First-principles data

(110)-oriented triniobium aluminide surface (#123) | r²SCAN | work function 4.79 eV
AgAl₃As₂Se₂ (#115), light: 520, lifetime: 1, gap: HSE06, bands: semilocal | AMSET (on r²SCAN's bands) | mobility of electrons in the cell 577.9 cm²/(V s) | mobility of holes in the cell 30.4 cm²/(V s)
cesium tin iodide (#62) | r²SCAN | density 4.44 g/cm³ | energy above competing phases 6 meV/atom | cohesive energy 2.61 eV/atom
cobalt orthosilicate (#122) | HSE06 | theoretical band gap 4.09 eV
Ba₄CuO₄ (#166) | r²SCAN | formation energy -2.25 eV per atom
Bi₂NiS₅ (#10) | r²SCAN+rVV10 | theoretical band gap 0.00 eV
YNiHfN₃ (#5) | r²SCAN | volume 11.7 Å³ per atom
NiIn2 (Fm-3m) | r²SCAN | formation energy -0.19 eV per atom
La3InO6 (Ia-3) | r²SCAN | theoretical band gap 2.09 eV
CoAlO₃ (#161) | r²SCAN+U | formation energy -2.29 eV per atom
Pb₃Mg₂O₈ (#12) | HSEsol | theoretical band gap 1.15 eV
CaIr₂O₅ (#123) | r²SCAN | density 8.64 g/cm³ | energy above competing phases 313 meV/atom | cohesive energy 5.05 eV/atom | states at Fermi level 0.27 per eV per atom
Li2InAlTe4 (I-4) | r²SCAN+rVV10 | density 4.44 g/cm³ | energy above competing phases -1 meV/atom | cohesive energy 3.24 eV/atom
LiMnCuGa (#216) | r²SCAN | bulk modulus 89 GPa
beryllium molybdate (#2) | r²SCAN+rVV10 | volume 13.0 Å³ per atom
CuAu₅Se₃ (#62) | r²SCAN+rVV10 | density 11.13 g/cm³ | energy above competing phases 35 meV/atom | cohesive energy 3.52 eV/atom